DFT results

HSE06 on r2SCAN geometries gives an O atom (bonded to 3 Ga at 1.85 to 1.86 Å) in reduced-density amorphous InGaZnO4 (ρ = 5.24 g cm⁻³) (defect-free, quenched sample 3) (remark: such values missed their lab check; a learned potential made the glass) a nuclear quadrupole coupling constant C_Q of ¹⁷O of 5.58 MHz.